DFT results

| compound | space group | system | theory | calculated band gap [eV] |
|---|---|---|---|---|
| MgZn2Cl6 | C2/m | - | rVV10 | 3.87 |
| tetragonal ordered Si0.5Ge0.5O2 | I-4, no. 82 | sheared by +1.8% between the [100] and [001] axes | HSEsol | 6.76 |